compound & symmetry & case & method & result & lab value \\
\hline
delta-TiH2 & Fm-3m & no spin & DFT (r2SCAN) & density 3.88 g/cm³; cohesive energy 3.66 eV/atom; states at Fermi level 0.658 per eV per atom & TiH2 (fcc, Fm-3m): density = 3.75 g/cm³; TiH2 (phase not stated): cohesive energy = 3.59 eV per atom \\
AlSr3Sb3 & Cmce, #64 & - & r2SCAN+rVV10 & density 4.56 g/cm³; energy above competing phases -25 meV/atom; cohesive energy 3.64 eV/atom & density = 4.58 g/cm³ (orthorhombic, calculated from the unit cell, X-ray diffraction) \\
Ir2Mn & Cmcm, #63 & - & DFT (r2SCAN) & density 17.58 g/cm³; energy above competing phases 109 meV/atom; cohesive energy 6.04 eV/atom; states at Fermi level 0.94 per eV per atom & - \\
scheelite-type VYO4 & I41/a, #88 & - & r2SCAN+rVV10 & density 4.82 g/cm³; energy above competing phases 8 meV/atom; cohesive energy 6.75 eV/atom & VYO4 (I41/amd): density = 4.22 g/cm³ (298 K) \\
HfTa2GeC2 & P63/mmc & - & DFT (r2SCAN) & density 13.02 g/cm³; energy above competing phases 22 meV/atom; cohesive energy 7.62 eV/atom; states at Fermi level 0.36 per eV per atom & - \\
Ti2NiSi2 & C2/m & - & DFT (r2SCAN) & density 5.06 g/cm³; energy above competing phases 32 meV/atom; cohesive energy 5.47 eV/atom; states at Fermi level 0.67 per eV per atom & - \\
TiGdO3Cl & C2/m, #12 & - & r2SCAN+U & density 5.22 g/cm³; energy above competing phases -15 meV/atom & - \\
Ir2Nd5 & C2/c, #15 & - & DFT (r2SCAN) & density 9.09 g/cm³; energy above competing phases -17 meV/atom; states at Fermi level 0.94 per eV per atom & - \\